formula; space group; system; theory; volume [Å^3/atom]
BAlN2; P3m1; -; SevenNet-0 (machine-learned potential); 8.2
ordered CdS0.25Se0.5Te0.25; Pm; ε_biax = +2% in the (001) plane; DFT-LDA; 28.6